Task: estimate the PET-OMAD-S (machine-learned potential) result for Si4Ge3C (P-43m, cubic).
Answer: E_form 0.2 eV atom⁻¹

Task: estimate the GGA-PBEsol result for In4P3Cl3 (Cm, monoclinic).
Answer: E_form -0.5 eV atom⁻¹